We ran DFT (PBEsol) on neutral antisite Ti on the As sublattice (9-fold site) in Zr3Ti4As4 [Immm, no. 71] (33-atom supercell, elemental reference states) and found that its defect formation energy is 3.43 eV. We ran DFT (PBEsol) on a neutral Pb monovacancy (site 1 of 7) in Pb7SSe2Te4 [P1, no. 1] (28-atom supercell, elemental reference states) and found that its defect formation energy is 1.94 eV. When a neutral Ga vacancy (next to 2 As and 2 P) in In5Ga2P6As [P1] (28-atom cell, from the pure elements) is calculated with HSE06 hybrid DFT (remark: doubtful: it includes the strain energy of another functional's geometry), the defect formation energy is 4.44 eV. When a neutral Fe monovacancy in a sheet of FePd2O6 (36-atom supercell, elemental reference states) is calculated with r2SCAN+rVV10, the defect formation energy is 6.35 eV. We ran DFT (PBEsol) on neutral antisite Sn on the Hf sublattice in Mg2HfSnO6 [R3, no. 146] (40-atom supercell, elemental reference states) and found that its defect formation energy is 5.22 eV. We ran r2SCAN meta-GGA on neutral antisite La on the Pt sublattice in CaLaPt2Ni6B2 [P6/mmm, no. 191] (36-atom supercell, elemental reference states) and found that its defect formation energy is 1.09 eV. We ran HSE06 hybrid DFT on the neutral Al self-interstitial in SrPtCuAl5 [Imm2, no. 44] (32-atom supercell, elemental reference states) (remark: doubtful: it includes the strain energy of another functional's geometry) and found that its defect formation energy is 2.04 eV. When neutral antisite In on the Na sublattice (site 1 of 2) in Na2InBiI6 [R3, no. 146] (40-atom supercell, elemental reference states) is calculated with TM (remark: doubtful: it includes the strain energy of another functional's geometry), the defect formation energy is 2.09 eV. We ran r2SCAN+SOC on the neutral Te self-interstitial in CsTe4 [P21/c, no. 14] (cesium-rich, 40 atoms/cell) (remark: doubtful: it includes the strain energy of another functional's geometry) and found that its defect formation energy is 1.53 eV. We ran r2SCAN meta-GGA on a neutral B interstitial in Mg3RhAl3Si2 [P31m] (54-atom cell, from the pure elements) and found that its defect formation energy is 0.85 eV. We ran SevenNet-0 (machine-learned potential) on a neutral F monovacancy in sodium hexafluorostannate(IV) [P-31m, no. 162] (27-atom supercell, elemental reference states) and found that its defect formation energy is 4.11 eV. We ran r2SCAN meta-GGA on neutral antisite Mo on the Ta sublattice (site 2 of 2) in a sheet of Ta2Mo3S10 (30-atom supercell, elemental reference states) and found that its defect formation energy is 0.67 eV. When the neutral Te self-interstitial in Hg7ZnTe8 [Amm2, no. 38] (32-atom supercell, elemental reference states) is calculated with r2SCAN+D3(BJ)-ATM (remark: doubtful: the cell, or its vacuum, may be too small for this result), the defect formation energy is 1.29 eV. When a neutral O vacancy (site 2 of 7) in Mg2CdZn4O7 [R3m] (42-atom cell, from the pure elements) is calculated with DFT-LDA (remark: doubtful: it includes the strain energy of another functional's geometry), the defect formation energy is 4.43 eV. When neutral antisite Ga on the As sublattice (site 4 of 4) in Ga3B5N4As4 [Cm, no. 8] (32-atom supercell, elemental reference states) is calculated with r2SCAN+rVV10, the defect formation energy is -0.16 eV. When neutral antisite Sr on the Pd sublattice in SrHfPd2 [P4/mmm, no. 123] (32-atom supercell, elemental reference states) is calculated with PET-OMAD-S (machine-learned potential), the defect formation energy is 3.42 eV.